CoFeTi2 (space group P4/mmm) / PBE / net magnetization 0.22 μ_B/atom
V2CO2 (space group I-4m2) / PBE+D3(BJ) / net magnetization 0.16 μ_B/atom
MnW (space group Cmmm), (010) facet, t_film = 6.4 Å / PBEsol / net magnetization 0.54 μ_B/atom
B20 MnSi (space group P213), (001) surface, 6.8 Å film / LDA / net magnetization 0.92 μ_B/atom
VO2, (100) slab, thickness ~11 Å, Se replacing the outermost O atoms / PBEsol / net magnetization 0.33 μ_B/atom
Co2Fe3 (space group Fmmm), (010) facet, t_film = 5.9 Å / r2SCAN / net magnetization 2.42 μ_B/atom
TaVS4 (space group Cmmm) / PBE / net magnetization 0.14 μ_B/atom
Eu3LuHg2Cd2 (space group P-4m2) / PBE / net magnetization 2.64 μ_B/atom
Cr2VO6 (space group P4_2/mnm), (001) facet, t_film = 17.1 Å / rSCAN / net magnetization 0.56 μ_B/atom
Co3Ag (space group I4/mmm), (100) surface, 7.4 Å film / PBE / net magnetization 1.29 μ_B/atom
Pt2CoFe (space group Pmmm), (110) facet, t_film = 8.8 Å / PBEsol / net magnetization 1.41 μ_B/atom
VHf2Se6 (space group C2/m), ultrathin sheet, 1-layer / PBE+D3(BJ) / net magnetization 0.13 μ_B/atom
VPBr (space group P6_3mc), ultrathin sheet, 1-layer / LDA / net magnetization 0.02 μ_B/atom
L10 PtFe (space group P4/mmm), (110) facet, t_film = 5.7 Å / PBE / net magnetization 1.76 μ_B/atom
NiCoB (space group Fmmm), (110) facet, t_film = 7.1 Å / PBEsol / net magnetization 0.32 μ_B/atom
AlNiCo2 (space group I4/mmm), (100) facet, t_film = 3.5 Å / PBEsol / net magnetization 0.85 μ_B/atom